First-principles data

Q: What does WC give for Cl substituting for O (next to 2 Ti) in BaTiO3 (Amm2) (8.33% Cl) (remark: doubtful)?
A: The net spin moment of the cell is 0.234 μB and the largest spin moment on one atom is 0.079 μB.

Q: What does DFT-PBEsol give for a nitrogen-for-oxygen substitution (next to 2 Al and 2 Hf) in Al4HfTiO10 (No. 38) (x_N = 5%)?
A: The net spin moment of the cell is 0.998 μB and the largest spin moment on one atom is 0.423 μB.

Q: What does DFT (LDA) give for a neutral vacancy on the indium sublattice (next to 4 Sb) in In3Al3P2Sb4 (No. 156) (36 atoms per supercell) (remark: doubtful)?
A: The net spin moment of the cell is 0.003 μB and the largest spin moment on one atom is 0.000 μB.

Task: estimate the DFT-r2SCAN result for a tin-for-antimony substitution in Na3SbO4 (sodium orthoantimonate) (No. 218) (1 out of 4).
Answer: net spin moment of the cell 1 μB and largest spin moment on one atom 0.178 μB

Q: What does SCAN give for a nitrogen-for-oxygen substitution (4-fold site) in SnSiO4 (No. 65) (x_N = 12.5%)?
A: The net spin moment of the cell is 1 μB and the largest spin moment on one atom is 0.639 μB.

Q: What does vdW-DF-cx give for an antimony-for-tellurium substitution (site 2 of 3) in W4Se5Te3 (No. 156) (1 out of 9) (remark: doubtful)?
A: The net spin moment of the cell is 0.001 μB and the largest spin moment on one atom is 0.000 μB.

Q: What does DFT-PBE give for a niobium-for-tungsten substitution in WMoO6 (No. 103) (1 out of 4) (remark: doubtful: the moment doesn't fit the electron count, so bands are partly filled on this k-mesh)?
A: The net spin moment of the cell is 0.535 μB and the largest spin moment on one atom is 0.080 μB.

Task: estimate the DFT-PBE result for an aluminum-for-cobalt substitution in TaNbCo4 (No. 216) (1 out of 16) (remark: doubtful).
Answer: net spin moment of the cell 0.013 μB

Task: estimate the r2SCAN+rVV10 result for an iron-for-aluminum substitution (site 2 of 2) in Al3BN4 (No. 36) (1 out of 18).
Answer: net spin moment of the cell 5 μB and largest spin moment on one atom 3.466 μB

Task: estimate the revPBE result for a neutral vacancy on the magnesium sublattice in MgO (magnesium oxide) (No. 136) (32 atoms per supercell).
Answer: net spin moment of the cell 2 μB and largest spin moment on one atom 0.448 μB

Task: estimate the DFT-r2SCAN result for a carbon-for-nitrogen substitution in willemite-II silicon nitride (1 out of 16).
Answer: net spin moment of the cell 1 μB and largest spin moment on one atom 0.384 μB

Task: estimate the DFT (LDA) result for a manganese-for-gallium substitution (site 1 of 4) in InGa2N3 (No. 156) (1 out of 12) (remark: doubtful: the moment doesn't fit the electron count, so bands are partly filled on this k-mesh).
Answer: net spin moment of the cell 3.875 μB and largest spin moment on one atom 3.275 μB

Task: estimate the DFT-PBEsol result for a neutral vacancy on the nitrogen sublattice (site 5 of 8) in Al3V3N8 (No. 6) (28 atoms per supercell) (remark: doubtful: the moment doesn't fit the electron count, so bands are partly filled on this k-mesh).
Answer: net spin moment of the cell 0.848 μB and largest spin moment on one atom 0.325 μB

Q: What does DFT-PBE give for a neutral vacancy on the cesium sublattice in cubic cesium silver indium chloride (30 atoms per supercell) (remark: doubtful)?
A: The net spin moment of the cell is 0.102 μB and the largest spin moment on one atom is 0.035 μB.

Q: What does DFT-PBE give for a germanium-for-gallium substitution in CaGa2As2 (No. 166) (1 out of 14) (remark: doubtful: the moment doesn't fit the electron count, so bands are partly filled on this k-mesh)?
A: The net spin moment of the cell is 0.546 μB and the largest spin moment on one atom is 0.046 μB.

Task: estimate the DFT-PBEsol result for a neutral vacancy on the cadmium sublattice (site 3 of 6) in Cd6S5Te (No. 156) (36 atoms per supercell) (remark: doubtful: the moment doesn't fit the electron count, so bands are partly filled on this k-mesh).
Answer: net spin moment of the cell 1.111 μB and largest spin moment on one atom 0.143 μB

Task: estimate the DFT-PBE result for a neutral Sn vacancy (next to 4 Ge) in Sn2Ge7Si3 (P3m1) (36-atom cell) (remark: doubtful: the moment doesn't fit the electron count, so bands are partly filled on this k-mesh).
Answer: net spin moment of the cell 0.656 μB and largest spin moment on one atom 0.092 μB

Q: What does DFT-PBEsol give for N substituting for O in Bi2O2S (I4/mmm) (1 in 10) (remark: doubtful)?
A: The net spin moment of the cell is 1 μB.

Q: What does DFT (LDA) give for a nitrogen-for-carbon substitution (site 2 of 3) in 6H-silicon carbide (No. 186) (1 out of 24) (remark: doubtful)?
A: The net spin moment of the cell is 0.152 μB and the largest spin moment on one atom is 0.024 μB.

Q: What does r2SCAN+rVV10 give for a neutral vacancy on the bismuth sublattice in rhombohedral bismuth ferrite (No. 161) (30 atoms per supercell)?
A: The net spin moment of the cell is 1 μB and the largest spin moment on one atom is 3.718 μB.

Q: What does DFT-PBE give for Sn substituting for Fe (6-fold site) in BiSbFe2O6 (R3) (1 in 8) (remark: doubtful: the moment doesn't fit the electron count, so bands are partly filled on this k-mesh)?
A: The net spin moment of the cell is 4.492 μB and the largest spin moment on one atom is 3.722 μB.

Task: estimate the DFT-PBE result for a gold-for-magnesium substitution (site 1 of 2) in Mg2AlNbO6 (No. 146) (x_Au = 12.5%).
Answer: net spin moment of the cell 1 μB and largest spin moment on one atom 0.474 μB

Q: What does DFT-r2SCAN give for a fluorine-for-oxygen substitution (4-fold site) in Sr2GaTaO6 (strontium gallium tantalate) (No. 87) (1 out of 18)?
A: The net spin moment of the cell is 1 μB.

Q: What does PBEsol0 give for a sulfur-for-phosphorus substitution in Al3PAs2 (No. 156) (1 out of 4) (remark: doubtful)?
A: The net spin moment of the cell is 0.500 μB and the largest spin moment on one atom is 0.005 μB.